Computed values

8-layer stack of BN in Ab Bc Ca Ab Bc Ca Ab Bc stacking, sites lettered from the bottom, anions in capitals; optB86b-vdW (remark: not checked against measurements); average electrostatic potential at the atoms of layer 8 relative to those of layer 7 (layers numbered from the bottom) 118.0 mV